DFT results

Within r2SCAN+rVV10, rhombohedral MnPdTe<sub>6</sub> (R-3) is found to have a number of electrons in occupied 5p states per Te atom of 4.1 and an occupied Te 5p band center relative to the Fermi level of -3.20 eV.
orthorhombic Ir<sub>3</sub>Ti<sub>2</sub>V (Pmmm) was studied in r2SCAN meta-GGA, where its number of electrons in occupied 3d states per Ti atom equals 2.8, its occupied Ti 3d band center relative to the Fermi level equals -2.71 eV, its number of electrons in occupied 3d states per V atom equals 3.8, its occupied V 3d band center relative to the Fermi level equals -2.61 eV, its number of electrons in occupied 5d states per Ir atom equals 7.9 and its occupied Ir 5d band center relative to the Fermi level equals -3.63 eV.
Within r2SCAN meta-GGA, tetragonal Ba<sub>5</sub>Ge<sub>2</sub>Si (I4/mcm) is found to have a number of electrons in occupied 3p states per Si atom of 4.2 and an occupied Si 3p band center relative to the Fermi level of -1.04 eV.
orthorhombic RbCuSb<sub>2</sub>Se<sub>4</sub>·H<sub>2</sub>O (Pnma) was studied in r2SCAN meta-GGA, where its number of electrons in occupied 4p states per Se atom equals 4.6 and its band center ε_4p − E<sub>VBM</sub> of occupied Se states equals -2.88 eV.
Within r2SCAN+rVV10, monoclinic SbSc<sub>4</sub>SnTe<sub>2</sub> (P2/m) is found to have a number of electrons in occupied 5s states per Sb atom of 1.6, an occupied Sb 5s band center relative to the Fermi level of -10.01 eV, a number of electrons in occupied 5p states per Sb atom of 4.0, an occupied Sb 5p band center relative to the Fermi level of -3.04 eV, a number of electrons in occupied 5s states per Te atom of 1.7 and an occupied Te 5s band center relative to the Fermi level of -12.56 eV.
Within r2SCAN meta-GGA, trigonal CaCeCu<sub>2</sub>Ge<sub>2</sub> (P-3m1) is found to have a number of electrons in occupied 4s states per Ge atom of 1.5, an occupied Ge 4s band center relative to the Fermi level of -8.51 eV, a number of electrons in occupied 4p states per Ge atom of 3.5 and an occupied Ge 4p band center relative to the Fermi level of -2.18 eV.
Within r2SCAN meta-GGA, tetragonal AuGa<sub>2</sub>PdSr (I-4m2) is found to have a number of electrons in occupied 4p states per Ga atom of 2.4 and an occupied Ga 4p band center relative to the Fermi level of -2.85 eV.
Within r2SCAN+rVV10, RbBBr4 (Cmcm) is found to have a number of electrons in occupied 4p states per Rb atom of 6.0, a band center ε_4p − E<sub>VBM</sub> of occupied Rb states of -9.14 eV, a number of electrons in occupied 2p states per B atom of 2.2, a number of electrons in occupied 4p states per Br atom of 5.3 and a band center ε_4p − E<sub>VBM</sub> of occupied Br states of -1.38 eV.